DFT results

## Zn diffusion along the Σ3 (111)[1-10] symmetric tilt grain boundary in fcc Cu
RPBE results
remark: the same calculation in r2SCAN missed its lab check
migration energy of the Zn–vacancy pair on Cu sites along [1-10]: 0.66 eV
migration energy of the Zn–vacancy pair on Cu sites along [11-2]: 0.66 eV

## interface diffusion of Zn along the Cu(111)‖3C-SiC(111) coincidence interface (Si-terminated 3C-SiC), 13:9 lattice match, 13.9° rotation, strains of -1.4% and -1.4% in SiC
RPBE results
remark: the same calculation in r2SCAN missed its lab check; an idealized interface
migration energy of the Zn–vacancy pair on Cu sites along [-101]: 0.57 eV
migration energy of the Zn–vacancy pair on Cu sites along [1-21]: 0.57 eV